First-principles data

We ran ωB97X-D3(BJ) on the reactant complex of the gas-phase ligand exchange RuHCl(CO)3 + AlH3 → RuH2(CO)3 + AlH2Cl (singlet) and found that its distance between the Al and Cl atoms that become bonded in the reaction is 4.50 Å and its bond order (Mayer) of the Al–Cl bond formed on going from reactants to products is 0.02.

When an intermediate of the gas-phase ligand exchange Sc(CH3)2Cl + Al(CH3)3 → Sc(CH3)3 + Al(CH3)2Cl (singlet, with both the old and the new bonds) is calculated with ωB97X-D3(BJ), the distance between the Al and Cl atoms that become bonded in the reaction is 2.34 Å and the bond order (Mayer) of the Al–Cl bond formed on going from reactants to products is 0.51.